Calculated properties

Calculations on the reaction of adsorbed NH3 with adsorbed Cl to give adsorbed NH2 and adsorbed HCl on Mo(110) pre-covered with 8.9 Cl atoms per nm² (periodic surface cell of 1.12 square nanometres) with rev-vdW-DF2 (remark: this method missed its lab check on clean surfaces' barriers; the barrier may be too high, as the path starts above the reactants' lowest state; the layer rearranges into a higher form than its reference, and a lower one may exist; it binds differently on the clean surface; the clean surface's value is doubtful) yield a TS energy shift, covered minus clean surface, gas-referenced of 1.63 eV. Calculations on the vapor-phase ligand metathesis of NbBr5 with Al(CH3)3 giving Nb(CH3)Br4 and Al(CH3)2Br with r2SCAN-D4//ωB97X-D3(BJ) (remark: not checked against measurements) yield a ΔH of reaction at 298 K of -42.6 kJ/mol. Calculations on atomic H adsorbed on α-quartz SiO2(0001) with 9.7 F per nm² (adsorbate surface density 0.70 × 10¹⁸ m⁻²) with rev-vdW-DF2//r2SCAN+rVV10 (remark: not checked against measurements) yield a binding energy to the surface (negative if bound) of -0.06 eV and an adsorption energy using one-half the total energy of free H2 as the zero of 2.37 eV. Calculations on the splitting of a free RuO2Br2 molecule into neutral RuOBr2 and O fragments with B2GP-PLYP-D3(BJ)//ωB97X-D3(BJ) (remark: not checked against measurements; a ground state's spin is unsure) yield a bond dissociation energy at 0 K of 4.30 eV. With rev-vdW-DF2//r2SCAN+rVV10, we obtain for the reaction Mo(NMe2)4 → C8H23MoN4* + H* (by C-H scission, on the surface's metal atoms; Mo(NMe2)4 = tetrakis(dimethylamido)molybdenum) at a full inhibitor layer of acetic acid (bound by AcOH → C2H3O2* + ½ H2; 5.6 per nm²) on TiN(100) (clean surface) (1.78 nm² periodic slab model) (remark: not checked against measurements; from a constrained structure, not a true saddle) a transition-state energy referenced to the reactants at infinite separation of 3.01 eV and a ΔE‡ shift of the TS level by the inhibitor (inhibited − uninhibited, best site on each) of 5.45 eV. Calculations on the band of the scissor of SiH2 bonded to Cl and Si (one mode per cell) at the reacting site after the step SiH3Cl(g) → SiH2Cl* + H* (at the two atoms of one dimer (bare Si and bare Si)) on Si(001)-2×1 surface without adsorbates (slab model with a cell area of 2.4 nm²) with rev-vdW-DF2 (remark: the product may have lower forms) yield a band position (harmonic approximation) of 895 cm-1. Calculations on hydroxylated monoclinic ZrO2(-111) (4.5 bridging OH per nm²) with adsorbed C2H2 (molecular adsorption, coverage 0.75 nm⁻²) with ωB97M-V//r2SCAN+rVV10 (remark: not checked against measurements; a bond of the surface opens) yield a binding energy to the surface (negative if bound) of -0.52 eV. With r2SCAN+rVV10, we obtain for HfCp2Cl2 adsorbed on β-Si3N4(0001) with 6.0 NH2 and 6.0 NH per nm² (molecular adsorption, coverage 0.67 nm⁻²) an adsorbate charge state from Bader charge analysis (net charge, electron gain negative) of -0.02 e and a VL shift upon adsorption of 0.57 eV. Calculations on the reaction HfCl4 → HfCl3* + Cl* at a full inhibitor layer of aniline (bound by aniline → C6H6N* + ½ H2; 2.0 per nm²), less one molecule per cell, on clean Co(0001) (10 Pa gas pressure, 1.47 nm² cell) with transition-state theory on rev-vdW-DF2//r2SCAN+rVV10 (remark: not checked against measurements; an unconfirmed saddle; with estimated vibrations) yield an Arrhenius activation energy referenced to the adsorbed state at 250 °C of 0.14 eV, a common logarithm of the forward reaction rate coefficient (per second, from the adsorbed state) at 250 °C of 11.8, a log10 of the backward rate constant (s⁻¹) at 250 °C of 11.8 and a log10 of the forward turnover frequency in s⁻¹ at 250 °C, neglecting the reverse reaction of 4.1. Calculations on a free-standing (100) nanofilm (thickness 1.16 nm) of Ir in Fm-3m (6 atomic layers thick, top surface covered by an ordered oxygen overlayer at 6.7 atoms nm⁻², T = 300 K, current ∥ [011], from atomic-sphere projections) with DFT-r2SCAN yield a ballistic conductance fraction on the O adatoms of 3.3 %, a fraction of the ballistic conductance carried by layer 1 from the top of 16.7 %, a fraction of the ballistic conductance carried by layer 2 from the top of 16.2 %, a fraction of the ballistic conductance carried by layer 3 from the top of 15.3 %, a fraction of the ballistic conductance carried by layer 4 from the top of 13.7 % and a fraction of the ballistic conductance carried by layer 5 from the top of 15.4 %. Calculations on the reaction Cu(P(CH3)3)(Cp)* + O* → Cu(cyclo[CCHCHCHCH])(P(CH3)3)* + OH* on Cu(111) with rev-vdW-DF2 yield a length of the breaking C-H bond in the transition state of 1.44 Å, a transition-state H–O distance for the bond being formed of 1.25 Å, a modulus of the imaginary harmonic frequency of the transition structure on a rigid slab of 1483 cm-1, a q_Bader(ads) at the TS of -0.86 e and a change in forward activation energy on including zero-point energy of -0.16 eV. With DFT-r2SCAN, we obtain for MoP2 in Cmc2_1 (after r2SCAN structural relaxation, unit cell with a < c < b) an average Fermi velocity of 4.32 ×10⁵ m/s. With r2SCAN+rVV10, we obtain for the etch step *Ni + *Cl → NiCl(g) (the Ni is an adatom, and takes Cl from the terrace) on NiAl(110) with 1.1 Cl per nm² on its terrace (0.92 nm² cell) (remark: not checked against measurements; another form of the site takes a further ligand with no barrier) an Ea of 0.06 eV and a barrier for the reverse step, starting from the adsorbed products of 0.49 eV. With DFT-PBEsol, we obtain for coherently strained Ta on Ti(0001) (remark: the same calculation in r2SCAN+rVV10 missed its lab check on wetting; the slab's magnetism may be an artefact) a differential formation energy per atom of monolayer 1, unstrained bulk metal reference (wetting if negative) of 0.35 eV, a differential formation energy per atom of monolayer 2 (reference: unstrained bulk metal) of 0.08 eV, a formation energy of the first monolayer per unit area, from the bulk metal and the bare substrate of 0.77 J/m², a binding energy per atom of the first monolayer relative to free atoms (positive = bound) of 8.58 eV and an energy of the substrate-capped first monolayer relative to the uncapped overlayer, per film atom of -0.17 eV. Calculations on the gas-phase reaction Si(CH3)3(OCH3) + Si(OH)2(OSiH3)2 → Si(CH3)3(OSi(OH)(OSiH3)2) + CH3OH (second reactant: a molecular model of a geminal silanol; surface modeled: silica) with transition-state theory with Eckart tunneling on ωB97M-V//ωB97X-D3(BJ) (remark: not checked against measurements) yield a log10 P_rxn (per collision, T = 100 °C, high-pressure limit) of -20.6, a log10 P_rxn (per collision, T = 200 °C, high-pressure limit) of -17.9, a log10 P_rxn (per collision, T = 300 °C, high-pressure limit) of -16.1 and a log10 P_rxn (per collision, T = 400 °C, high-pressure limit) of -14.9. Calculations on cleavage of the SiF3–NH2 bond in gas-phase SiF3(NH2) with ωB97M-V//ωB97X-D3(BJ) (remark: not checked against measurements) yield a bond dissociation energy at 0 K of 5.15 eV.